First-principles data

Within GGA-PBEsol, BeNaP in P4/nmm (remark: without LO-TO splitting) is found to have a top optical phonon of 592 cm⁻¹.

Within r²SCAN+D3(BJ), InS4Sb in P2/m (remark: without LO-TO splitting) is found to have a top optical phonon of 343 cm⁻¹.